Simulation summary

Crystal; System; Method; Remark; Result
a-In–Ga–Zn–O with cation ratio In:Ga:Zn = 1:3:2; O atom (bonded to 2 In, 1 Ga and 1 Zn at 1.85 to 2.41 Å), defect-free, quenched sample 5; LAK on r2SCAN geometries; "such values missed their lab check; a learned potential made the glass"; quadrupole coupling C_Q of ¹⁷O 2.47 MHz
amorphous Ga-Zn-O with Ga:Zn = 1:5; "O atom (bonded to 4 Zn; 3.01 Å from the defect) at an O vacancy holding one H (charge +1; as H on metal; the missing O was bonded to 2 Ga and 1 Zn; nearest metals Ga at 1.7 Å, Zn at 1.8 Å, Ga at 3.0 Å, Zn at 3.5 Å and Zn at 3.5 Å)"; DFT-r2SCAN; "such values missed their lab check; a learned potential made the glass; includes a lasting rearrangement of the glass"; "quadrupole coupling C_Q of ¹⁷O -1.63 MHz; field-gradient asymmetry η 0.04"